Simulation summary

crystal, space group, theory, calculated energy by which the lowest direct gap exceeds the band gap with the DD-RSH-CAM functional [eV]
GaInTeSe, "P-6m2, hexagonal", DD-RSH-CAM with spin-orbit coupling, 0.00
CdMgSi2As4, "I-4, tetragonal", DD-RSH-CAM with spin-orbit coupling, 0.00
ZrCaGeO5, "P-1, triclinic", DD-RSH-CAM with spin-orbit coupling, 0.07
Al2InP3, "Cc, monoclinic", DD-RSH-CAM with spin-orbit coupling, 0.21